First-principles data

compound	space group	system	theory	remark	result
Ru5RhPt2	P3m1	(11-20) surface, 4.1 Å film	r2SCAN meta-GGA	-	E_surf 2.91 J/m²
InSnSb	P3m1	-	HSE06 hybrid DFT	-	DOS near E_F (about ±0.4 eV) 0.321 states/eV per atom
LiNOTi	Pmmn	neutral Ti on the Li site, 32-atom cell, from the pure elements	DFT (PBEsol)	-	defect formation enthalpy ΔH_f -1.56 eV
ILaO4Sb2	P4/mmm	-	r2SCAN meta-GGA	-	cell volume per atom 18.4 Å³/atom
intermetallic MnNiSn	P6_3/mmc	-	r²SCAN+rVV10	-	cell volume per atom 15.0 Å³/atom
intermetallic RhPd3(100) slab	I4/mmm	7.7 Å film	DFT (PBEsol)	-	mean nearest-neighbor separation 2.659 Å; separation of the film's two opposite outermost atomic planes 5.761 Å; shortest nearest-neighbor distance 2.620 Å
intermetallic CoNi3(11-20) slab	P-6m2	7.4 Å film	HSE06 hybrid DFT	doubtful: it includes the strain energy of another functional's geometry	E_surf 1.52 J/m²
LaCrAs2 (lanthanum chromium arsenide)	R-3m	-	DFT (PBEsol)	-	theoretical VBM–CBM gap 0.00 eV
intermetallic Au2In6Sn	P-3m1	-	SevenNet-0 (machine-learned potential)	-	G_H 5.10 GPa; E_VRH 14.67 GPa; elastic stiffness c11 46.53 GPa; elastic stiffness c12 34.32 GPa; elastic stiffness c13 37.05 GPa; elastic stiffness c33 46.18 GPa
Sb2SeSnTe4	P1	-	HSE06+D3	-	density 5.275 g cm⁻³; mean nearest-neighbor separation 2.699 Å; lattice parameter along the a axis 6.803 Å; b 7.071 Å; cell parameter along the c axis 7.374 Å; mean bond length at the Se site for 2-fold coordination 2.572 Å
Pd2Cu3Ga8	Cmmm	(010) surface, 6.1 Å film	HSE06 hybrid DFT	-	workfunction 4.52 eV
YSc4AlN6 (yttrium scandium aluminum nitride)	Pmmm	Mg substituting for Sc (site 2 of 2), 1 in 8	r2SCAN meta-GGA	-	lattice parameter along the a axis 3.167 Å; b 4.556 Å; cell parameter along the c axis 9.532 Å; doped-site bond distance d_avg, averaged over the 6 nearest neighbours 2.240 Å; relative change in volume per atom -0.764 %
ordered Cd0.4Zn0.6S0.4Te0.6	Cm	In substituting for Cd (next to 4 Te), 1 in 6	HSE12s	doubtful	net spin magnetization integrated over the cell 0.500 Bohr magnetons; largest atomic spin magnetic moment 0.127 Bohr magnetons
titanium trisulfide (TiS3)	P2_1/m	Ir substituting for Ti, 1 in 8	HSE06+D3(BJ)	-	substitution energy 5.24 eV
intermetallic Mg4Au2Sn(0001) slab	R-3m	7.7 Å film	r²SCAN+SOC	-	workfunction 3.27 eV
Co2PtSi2 (cobalt platinum silicide)	P4/mbm	(100) facet, 13.2 Å film	DFT (PBEsol)	doubtful: a missing or small moment may come from starting with too little spin, or none	workfunction 4.94 eV
Ru3CoAl4	-	(100) film, about 8 Å thick ({110} on the underlying cubic axes)	r2SCAN meta-GGA	-	DOS near E_F (about ±0.2 eV) 0.761 states/eV per atom
CdAt2	R-3m	sheet, 1 layer	HSE06+D3	-	theoretical direct band gap 2.853 eV; direction-averaged hole mass m_h (harmonic mean) 0.492 m₀
Mo3Se4TaTe4	P1	-	HSE03	-	DOS near E_F (about ±0.4 eV) 0.288 states/eV per atom
intermetallic V3W5	P4/mmm	neutral vacant W site (next to 5 V and 9 W), 32-atom cell	DFT (PBEsol)	-	DOS near E_F (about ±0.4 eV) 0.724 states/eV per atom
Co2AuSi4 (cobalt gold silicide)	R-3m	Cd substituting for Au, 1 in 4	rev-vdW-DF2	-	DOS near E_F (about ±0.4 eV) 0.373 states/eV per atom
LaCoPdSb2	P4/nmm	(110) surface, 4.5 Å film	DFT (PBEsol)	-	theoretical VBM–CBM gap 0.00 eV
HgCoC4N4Se4	P1	-	DFT (PBEsol)	-	largest atomic spin magnetic moment 2.250 Bohr magnetons
Ba5Ga2Sb (barium gallium antimonide)	Fmmm	neutral vacant Ba site (site 1 of 3), 32-atom cell	r2SCAN meta-GGA	-	DOS near E_F (about ±0.4 eV) 0.873 states/eV per atom